Compound & Space group & Functional & Result & experiment \\
\hline
Fe2Pd3Au & P4/mmm, #123 & EAM (force field) & shear modulus (VRH average) 44.29 GPa; isotropic Young's modulus in the Voigt–Reuss–Hill (VRH) scheme 122.3 GPa; single-crystal elastic constant C11 257.1 GPa; single-crystal elastic constant C12 123.0 GPa; single-crystal elastic constant C13 159.2 GPa; single-crystal elastic constant C33 169.8 GPa & - \\
RbAg3Br6 & P1, #1 & DFT (PBEsol) & shear modulus (VRH average) 5.10 GPa; isotropic Young's modulus in the Voigt–Reuss–Hill (VRH) scheme 13.69 GPa; νH 0.342 & - \\
Pt3Ag7 & Pmm2, #25 & EAM (force field) & shear modulus (VRH average) 40.46 GPa; isotropic Young's modulus in the Voigt–Reuss–Hill (VRH) scheme 109.5 GPa; νH 0.353; longitudinal sound velocity vl (polycrystalline) 3.587 km s⁻¹; speed of sound (shear waves, polycrystal) 1.708 km s⁻¹; Debye temperature from elastic wave velocities 226.8 K & - \\
BaSrPdAg & F-43m & PET-OMAD-S (machine-learned potential) & shear modulus (VRH average) 14.71 GPa; isotropic Young's modulus in the Voigt–Reuss–Hill (VRH) scheme 38.72 GPa; single-crystal elastic constant C11 57.53 GPa; single-crystal elastic constant C12 23.89 GPa; single-crystal elastic constant C44 13.45 GPa; νH 0.316 & - \\
Ga8TeSe3S4 & Cm, #8 & rVV10 & shear modulus (VRH average) 17.27 GPa; isotropic Young's modulus in the Voigt–Reuss–Hill (VRH) scheme 43.77 GPa; νH 0.267 & - \\
BaIrPtS2O4 & C2 & SevenNet-0 (machine-learned potential) & shear modulus (VRH average) 19.37 GPa; isotropic Young's modulus in the Voigt–Reuss–Hill (VRH) scheme 52.70 GPa; max. Γ phonon freq. (computed cell) 589.0 cm^-1; νH 0.360; longitudinal sound velocity vl (polycrystalline) 3.633 km s⁻¹; speed of sound (shear waves, polycrystal) 1.699 km s⁻¹ & - \\
K2NaGaH6 & Fm-3m, #225 & PET-OMAD-S (machine-learned potential) & shear modulus (VRH average) 20.18 GPa; isotropic Young's modulus in the Voigt–Reuss–Hill (VRH) scheme 47.73 GPa; single-crystal elastic constant C11 52.43 GPa; single-crystal elastic constant C12 11.41 GPa; single-crystal elastic constant C44 19.96 GPa; max. Γ phonon freq. (computed cell) 1494 cm^-1 & - \\
Sc6Sn2N & Fm-3m, #225 & PET-MAD-S 1.6 (machine-learned potential) & shear modulus (VRH average) 31.26 GPa; isotropic Young's modulus in the Voigt–Reuss–Hill (VRH) scheme 82.24 GPa; single-crystal elastic constant C11 97.75 GPa; single-crystal elastic constant C12 62.44 GPa; single-crystal elastic constant C44 45.82 GPa; νH 0.315 & - \\
Ti6CoRu7Al2 & C2, #5 & PET-OMat-S (machine-learned potential) & shear modulus (VRH average) 102.1 GPa; isotropic Young's modulus in the Voigt–Reuss–Hill (VRH) scheme 261.5 GPa; max. Γ phonon freq. (computed cell) 388.5 cm^-1; mixing energy relative to Ti3Ru4Al and Ti3Co4Al in the I4/mmm structure -5.798 meV atom⁻¹; νH 0.280; longitudinal sound velocity vl (polycrystalline) 6.421 km s⁻¹ & - \\
Hf2TaGe2 & P4/mbm, #127 & SevenNet-0 (machine-learned potential) & shear modulus (VRH average) 45.38 GPa; isotropic Young's modulus in the Voigt–Reuss–Hill (VRH) scheme 124.0 GPa; single-crystal elastic constant C11 221.4 GPa; single-crystal elastic constant C12 126.6 GPa; single-crystal elastic constant C13 123.8 GPa; single-crystal elastic constant C33 204.5 GPa & - \\
CdHg5Te6 & P31m & DFT (r2SCAN) & shear modulus (VRH average) 13.23 GPa; isotropic Young's modulus in the Voigt–Reuss–Hill (VRH) scheme 35.72 GPa; mixing energy relative to CdTe and HgTe in the P63mc structure 2.563 meV atom⁻¹; νH 0.350; longitudinal sound velocity vl (polycrystalline) 2.799 km s⁻¹; speed of sound (shear waves, polycrystal) 1.345 km s⁻¹ & - \\
Zr6ZnSb2 & P-62m, #189 & MACE-MPA-0 (machine-learned potential) & shear modulus (VRH average) 49.89 GPa; isotropic Young's modulus in the Voigt–Reuss–Hill (VRH) scheme 128.5 GPa; single-crystal elastic constant C11 167.4 GPa; single-crystal elastic constant C12 78.97 GPa; single-crystal elastic constant C13 74.08 GPa; single-crystal elastic constant C33 128.6 GPa & - \\
La2WMoC3 & Cm, #8 & PET-OMAD-S (machine-learned potential) & shear modulus (VRH average) 59.98 GPa; isotropic Young's modulus in the Voigt–Reuss–Hill (VRH) scheme 155.4 GPa; νH 0.296; longitudinal sound velocity vl (polycrystalline) 4.880 km s⁻¹; speed of sound (shear waves, polycrystal) 2.628 km s⁻¹; Debye temperature from elastic wave velocities 345.1 K & - \\
Ti7Ni6 & R-3m, #166 & MEAM (force field) & shear modulus (VRH average) 44.80 GPa; isotropic Young's modulus in the Voigt–Reuss–Hill (VRH) scheme 121.1 GPa; single-crystal elastic constant C11 231.0 GPa; single-crystal elastic constant C12 97.63 GPa; single-crystal elastic constant C13 92.12 GPa; single-crystal elastic constant C33 203.7 GPa & - \\
Mg2GeO4 & P-3m1, #164 & rigid-ion Morse (force field) & shear modulus (VRH average) 47.98 GPa; isotropic Young's modulus in the Voigt–Reuss–Hill (VRH) scheme 125.4 GPa; single-crystal elastic constant C11 146.2 GPa; single-crystal elastic constant C12 79.87 GPa; single-crystal elastic constant C13 62.08 GPa; single-crystal elastic constant C33 308.1 GPa & Mg2GeO4 (spinel, Fd-3m): shear modulus 110 GPa (single crystal, 298 K) \\
Cd4Zn2Se5Te & Cm, #8 & PET-MAD-S 1.6 (machine-learned potential) & shear modulus (VRH average) 18.18 GPa; isotropic Young's modulus in the Voigt–Reuss–Hill (VRH) scheme 48.54 GPa; νH 0.335; longitudinal sound velocity vl (polycrystalline) 3.648 km s⁻¹; speed of sound (shear waves, polycrystal) 1.817 km s⁻¹; Debye temperature from elastic wave velocities 200.6 K & - \\
Al3GaS4Se2 & Cm, #8 & DFT (PBEsol) & shear modulus (VRH average) 19.30 GPa; isotropic Young's modulus in the Voigt–Reuss–Hill (VRH) scheme 47.34 GPa; max. Γ phonon freq. (computed cell) 486.8 cm^-1; mixing energy relative to Ga2S2Se and Al2S2Se in the I41md structure 1.039 meV atom⁻¹; νH 0.227; longitudinal sound velocity vl (polycrystalline) 4.262 km s⁻¹ & - \\
Mg3MoN3 & Cmcm & PET-OMAD-S (machine-learned potential) & shear modulus (VRH average) 67.72 GPa; isotropic Young's modulus in the Voigt–Reuss–Hill (VRH) scheme 171.6 GPa; νH 0.267; longitudinal sound velocity vl (polycrystalline) 7.109 km s⁻¹; speed of sound (shear waves, polycrystal) 4.010 km s⁻¹; Debye temperature from elastic wave velocities 582.0 K & - \\
Y3Pt2Si3 & Cmcm & MACE-MPA-0 (machine-learned potential) & shear modulus (VRH average) 53.71 GPa; isotropic Young's modulus in the Voigt–Reuss–Hill (VRH) scheme 136.6 GPa; νH 0.272; longitudinal sound velocity vl (polycrystalline) 4.689 km s⁻¹; speed of sound (shear waves, polycrystal) 2.626 km s⁻¹; Debye temperature from elastic wave velocities 321.9 K & - \\
Y2S2Te & Immm, #71 & PET-OMAD-S (machine-learned potential) & shear modulus (VRH average) 23.29 GPa; isotropic Young's modulus in the Voigt–Reuss–Hill (VRH) scheme 59.90 GPa; νH 0.286; longitudinal sound velocity vl (polycrystalline) 4.292 km s⁻¹; speed of sound (shear waves, polycrystal) 2.349 km s⁻¹; Debye temperature from elastic wave velocities 253.6 K & - \\
Hf2Nb3C2N3 & C2/m, #12 & PET-OMAD-S (machine-learned potential) & shear modulus (VRH average) 146.9 GPa; isotropic Young's modulus in the Voigt–Reuss–Hill (VRH) scheme 371.5 GPa; νH 0.264; longitudinal sound velocity vl (polycrystalline) 6.625 km s⁻¹; speed of sound (shear waves, polycrystal) 3.751 km s⁻¹; Debye temperature from elastic wave velocities 555.8 K & - \\
Ti2NbPd & P4/mmm, #123 & PET-OMat-S (machine-learned potential) & shear modulus (VRH average) 40.55 GPa; isotropic Young's modulus in the Voigt–Reuss–Hill (VRH) scheme 111.2 GPa; single-crystal elastic constant C11 177.3 GPa; single-crystal elastic constant C12 148.7 GPa; single-crystal elastic constant C13 107.5 GPa; single-crystal elastic constant C33 208.7 GPa & - \\
Y2TaNbSe8 & C2, #5 & MACE-MPA-0 (machine-learned potential) & shear modulus (VRH average) 10.29 GPa; isotropic Young's modulus in the Voigt–Reuss–Hill (VRH) scheme 28.85 GPa; max. Γ phonon freq. (computed cell) 208.9 cm^-1; mixing energy relative to YNbSe4 and YTaSe4 in the C2/c structure 1.695 meV atom⁻¹; νH 0.402; longitudinal sound velocity vl (polycrystalline) 3.255 km s⁻¹ & - \\
VCr5Mo & P2_1/m, #11 & MACE-MPA-0 (machine-learned potential) & shear modulus (VRH average) 100.2 GPa; isotropic Young's modulus in the Voigt–Reuss–Hill (VRH) scheme 265.5 GPa; max. Γ phonon freq. (computed cell) 322.6 cm^-1; mixing energy relative to VMo6 and VCr6 in the R-3m structure 43.59 meV atom⁻¹; νH 0.325; longitudinal sound velocity vl (polycrystalline) 7.119 km s⁻¹ & - \\
Cd4MgS3TeSe & Cm, #8 & SevenNet-0 (machine-learned potential) & shear modulus (VRH average) 13.68 GPa; isotropic Young's modulus in the Voigt–Reuss–Hill (VRH) scheme 37.27 GPa; max. Γ phonon freq. (computed cell) 316.3 cm^-1; mixing energy relative to Cd4MgS3Te2 and Cd4MgS3Se2 in the Cm structure 5.217 meV atom⁻¹; νH 0.363; longitudinal sound velocity vl (polycrystalline) 3.722 km s⁻¹ & - \\
CoPd8 & I4/mmm & MACE-MPA-0 (machine-learned potential) & shear modulus (VRH average) 56.02 GPa; isotropic Young's modulus in the Voigt–Reuss–Hill (VRH) scheme 149.8 GPa; single-crystal elastic constant C11 246.7 GPa; single-crystal elastic constant C12 77.86 GPa; single-crystal elastic constant C13 135.5 GPa; single-crystal elastic constant C33 190.0 GPa & - \\
Mg7ZnSeTe7 & Pmm2 & hybrid DFT (HSE06) & shear modulus (VRH average) 14.90 GPa; isotropic Young's modulus in the Voigt–Reuss–Hill (VRH) scheme 39.68 GPa; mixing energy relative to Mg8SeTe7 and Zn8SeTe7 in the Pmm2 structure 4.963 meV atom⁻¹; νH 0.331; longitudinal sound velocity vl (polycrystalline) 3.894 km s⁻¹; speed of sound (shear waves, polycrystal) 1.955 km s⁻¹ & - \\
Ni5Au4 & I4/mmm, #139 & MACE-MPA-0 (machine-learned potential) & shear modulus (VRH average) 51.08 GPa; isotropic Young's modulus in the Voigt–Reuss–Hill (VRH) scheme 137.8 GPa; single-crystal elastic constant C11 227.0 GPa; single-crystal elastic constant C12 95.47 GPa; single-crystal elastic constant C13 129.6 GPa; single-crystal elastic constant C33 201.0 GPa & - \\
Li2ZnCdAs2 & P-4m2, #115 & DFT (PBEsol) & shear modulus (VRH average) 37.45 GPa; isotropic Young's modulus in the Voigt–Reuss–Hill (VRH) scheme 91.93 GPa; single-crystal elastic constant C11 108.5 GPa; single-crystal elastic constant C12 25.12 GPa; single-crystal elastic constant C13 35.10 GPa; single-crystal elastic constant C33 98.37 GPa & - \\
Cu3Al4 & R3m, #160 & PET-OMat-S (machine-learned potential) & shear modulus (VRH average) 35.47 GPa; isotropic Young's modulus in the Voigt–Reuss–Hill (VRH) scheme 95.74 GPa; single-crystal elastic constant C11 146.6 GPa; single-crystal elastic constant C12 81.84 GPa; single-crystal elastic constant C13 82.66 GPa; single-crystal elastic constant C33 169.4 GPa & - \\
Nb2As3 & C2/m, #12 & PET-OMAD-S (machine-learned potential) & shear modulus (VRH average) 55.52 GPa; isotropic Young's modulus in the Voigt–Reuss–Hill (VRH) scheme 137.0 GPa; max. Γ phonon freq. (computed cell) 294.6 cm^-1; νH 0.234; longitudinal sound velocity vl (polycrystalline) 4.670 km s⁻¹; speed of sound (shear waves, polycrystal) 2.752 km s⁻¹ & - \\
V4CuAgGa2 & Pm, #6 & MACE-MPA-0 (machine-learned potential) & shear modulus (VRH average) 38.15 GPa; isotropic Young's modulus in the Voigt–Reuss–Hill (VRH) scheme 103.6 GPa; max. Γ phonon freq. (computed cell) 216.2 cm^-1; mixing energy relative to V2CuGa and V2AgGa in the P21/m structure 11.90 meV atom⁻¹; νH 0.358; longitudinal sound velocity vl (polycrystalline) 4.769 km s⁻¹ & - \\